Simulation summary

| Formula | Symmetry | Functional | Computed largest Eg near the Fermi energy [eV] | Computed gap between the highest occupied and lowest unoccupied levels [eV] |
|---|---|---|---|---|
| trigonal ordered GaSe0.625S0.375 | P3m1 | PBE0@PBE | 2.295 | 2.295 |